compound & symmetry & case & functional & remark & result \\
\hline
the aqueous cleavage of the Si-Cl bond of Si(SiH3)3-Cl (a cluster model of silicon after a halogen's etch) by HO2⁻ (keeping its O-O bond) & - & 3 further explicit waters, etchant at 1 mol/L, associative path & ωB97M-V/C-PCM//B3LYP-D4 & this method missed its lab check; no saddle was found, so a constrained structure stands in for it; in ωB97M-V/SMD it lies below a neighboring minimum, so is no barrier from that side & Gibbs free energy of TS2 (Si–Cl bond cleavage) relative to the separated reactants at 25 °C -73.2 kJ mol⁻¹ \\
bond-breaking step CH$_{3}$CH$_{2}$I* → C$_{2}$H$_{5}$* + I* on chlorine-precovered molybdenum (110), 8.9 Cl nm⁻² & - & slab area 1.12 × 10⁻¹⁴ cm² per cell & r²SCAN+rVV10//rev-vdW-DF2 & the same calculation in rev-vdW-DF2 missed its lab check on clean surfaces' barriers; the layer rearranges into a higher form than its reference, and a lower one may exist; the barrier may be too high, as the path starts above the reactants' lowest state; the saddle is mainly another motion than the bond's breaking & transition-state energy relative to the separately adsorbed products 1.10 eV \\
alpha-quartz SiO$_{2}$ & P3$_{2}$21 & $\mathrm{Na_{i}}$-$\mathrm{N_{O}}$ associate, charge +1, spin 1/2, about C1 symmetry, nucleus: O with 2 Si at 1.60 to 1.61 Å, 2.69 Å from the atom with the most spin & r²SCAN on HSE06 geometries & - & ¹⁷O quadrupole coupling constant -5.03 MHz; ∫(ρ↑ − ρ↓) dV over the atom's Voronoi cell 0.024 electrons \\
ZrPtGa & P-62m & - & r²SCAN + spin-orbit coupling & not checked against measurements; the lattice has imaginary phonons at 295 K in one or more functionals & ballistic conductance per unit area across the (0001) plane 0.528 ×10¹⁵ S/m²; ballistic conductance per unit area across the (10$\bar{1}$0) plane 0.0559 ×10¹⁵ S/m²; ballistic conductance per unit area across the (11$\bar{2}$0) plane 0.0558 ×10¹⁵ S/m²; ballistic conductance per unit area across the (10$\bar{1}$1) plane 0.456 ×10¹⁵ S/m²; direction-averaged specific Sharvin conductance 0.269 ×10¹⁵ S/m² \\
monoclinic HfO2 & P21/c & interstitial H next to interstitial O, net spin 1 μB at charge +2 and 0 μB at charge +1, in a metastable form at charge +1 & DD-r²SCAN & the pair isn't bound at some charges; one vibration describes it poorly; one charge is only metastable; such values missed their lab check & effective phonon energy ħΩ in charge state +2, along the +2/+1 configuration coordinate 25 meV; S (q = +1, from the q = +2 geometry) 52; effective phonon energy ħΩ in charge state +1, along the +2/+1 configuration coordinate 30 meV; PL FWHM (0 K, electron capture, initial charge +2) 0.40 eV \\
a-In–Ga–Zn–O with cation ratio In:Ga:Zn = 1:1:2 & - & O atom (of those within 4 Å) whose 1s level changes most at an O vacancy holding one H (charge -1; with two electrons trapped on metals) & LAK on r²SCAN geometries & such values missed their lab check; a learned potential made the glass; most sites may ionize in a larger cell; some sites include a lasting rearrangement of the glass; most sites are probably less stable than at charge +1 & mean magnitude of the nuclear quadrupole coupling constant C_Q of ¹⁷O over the 3 sites bonded to 1 In, 1 Ga and 2 Zn 2.35 MHz; average magnitude of C_Q = e²qQ/h for ¹⁷O over the 3 sites with a bonding environment of 1 In and 3 Zn 2.09 MHz; mean magnitude of the nuclear quadrupole coupling constant C_Q of ¹⁷O over the 4 sites bonded to 3 Zn 4.41 MHz \\
β-Si$_{3}$N$_{4}$(0001) with NH$_{2}$ and NH coverages of 6.0 and 6.0 nm⁻² & - & band of the symmetric N-H stretch of weakly hydrogen-bonded NH2 bonded to Si (one mode per cell) at the reacting site after the step N-H* + Si(nPr)(OMe)3 → N-Si(nPr)(OMe)2* + MeOH, computational cell 1.5 nm² in area & rev-vdW-DF2 & not checked against measurements; the product may have lower forms & infrared band strength per cell for out-of-plane polarisation 4.4 km/mol \\
GaAs (110) surface, otherwise clean & - & reaction AsH3(g) + Cl* → AsH2* + HCl(g) (exchange with a surface group; the molecule's H atom bonds to the surface group's Cl atom, and the rest of the molecule stays on the surface) at a surface Ga atom, H* on an As next to the site, 1.35 nm² cell & ωB97M-V//r²SCAN+rVV10 & not checked against measurements; the barrier may be largely the molecule's release from another site & activation barrier from the adsorbed state 1.60 eV; E$_{TS}$ − E(separated reactants) 0.70 eV; backward barrier from the adsorbed products 0.11 eV; energetic span δE, max(E$_{j}$ − E$_{i}$) with state j after state i, desorption included 1.81 eV \\
bilayer of boron phosphide on WSSe (Se-W-S from the bottom) midway between AbA Ba and AbA Cb stacking & - & anion positions in capital letters, lowest plane first, strained to remove the lattice mismatch & rev-vdW-DF2 & not checked against measurements; sensitive to the choice of valence shells & total energy relative to AbA Ba stacking -4.83 meV per unit cell; interlayer separation measured between the facing planes of atoms 3.419 Å \\
amorphous In-Ga-Zn oxide (In:Ga:Zn = 2:3:1) & - & O atom (bonded to 2 Ga and 1 Zn; 3.13 Å from the defect) at interstitial H (charge -1; as a hydroxyl; nearest metals Zn at 2.3 Å, Ga at 2.5 Å, In at 2.7 Å, In at 3.0 Å and Ga at 3.1 Å) & LAK on r²SCAN geometries & such values missed their lab check; a learned potential made the glass; it may ionize in a larger cell; metals trap two of the electrons, and in HSE06 such forms are almost never as stable as charge +1; includes a lasting rearrangement of the glass & ¹⁷O quadrupole coupling constant (C_Q) 5.31 MHz \\
wurtzite Al$_{0.67}$Sc$_{0.33}$N with Zn on 2.08% of the cation sites and O on 2.08% of the anion sites & - & σ = 0, single SQS configuration, Al$_{31}$Sc$_{16}$ZnN$_{47}$O & HSE06 on r²SCAN+rVV10 geometries & this method missed its lab check & computed VBM–CBM gap (counting any defect levels) 4.5 eV \\
Si–C bond cleavage in the SiC or SiCO cluster model SiF$_{3}$-CH$_{2}$CH$_{2}$SiH$_{3}$ by OH⁻ in aqueous solution & - & 3 additional explicit H₂O, etchant at 1 mol L⁻¹, associative reaction path & r²SCAN-D4/SMD//B3LYP-D4 & this method missed its lab check & Gibbs free energy barrier at 25 °C (largest rise from the reactants or any preceding minimum) 125.0 kJ mol⁻¹; base-10 logarithm of the per-bond Eyring rate in s⁻¹ at 25 °C and an etchant concentration of 1 mol L⁻¹ -9.1 \\
the reaction HCOOH* → CHOH* + O* on Ir(211) precovered with 1.6 hfac per nm² & - & 1.82 nm² cell, hfac: hexafluoroacetylacetonate & harmonic transition-state theory on optB88-vdW//rev-vdW-DF2 & the same calculation in rev-vdW-DF2 missed its lab check on clean surfaces' barriers & log10 of the forward rate coefficient in s⁻¹ at 200 °C 2.3; log10 of the forward rate coefficient in s⁻¹ at 300 °C 4.0; log10 of the forward rate coefficient in s⁻¹ at 400 °C 5.2; 300 °C reverse rate constant per site at unit coverages, log10(k/s⁻¹) 3.7 \\
amorphous Ga2O3 & - & O atom (bonded to 4 Ga at 1.87 to 2.22 Å), defect-free, quenched sample 8 & HSE06 on r²SCAN geometries & such values missed their lab check; a learned potential made the glass & ¹⁷O quadrupole coupling constant (C_Q) 4.25 MHz \\
diamond:Tl (Fd-3m host, 1.56% Tl occupancy of the C sites, 2.8×10²¹ dopants per cm³) & - & periodic neutral impurities, r2SCAN lattice of the undoped host, spin-orbit coupling neglected & r2SCAN & not checked against measurements; the valence band edge is ill-defined & computed ε̄_p(maj) − E$_{V}$ of the in-gap Tl p level, majority spin 0.55 eV; computed bottom of the Tl p in-gap level in the majority-spin channel, referenced to the valence band maximum 0.22 eV; computed upper edge of the majority-spin thallium p level in the band gap above the valence-band maximum 0.91 eV; occupancy of the majority-spin Tl p level in the band gap 100 %; majority-spin Tl p gap-level weight on Tl 27 % \\
pristine copper (110) surface & - & one impact of a neutral 25 eV Ar atom, normal incidence, impact parameter 1.25 Å to a topmost Cu and 1.01 Å to a second Cu 1.1 Å below the top, T = 0 K, at maximum force on the projectile & r2SCAN & not checked against measurements; one trajectory, not a mean & system potential energy measured from that of the unperturbed target and the free projectile 12.70 eV \\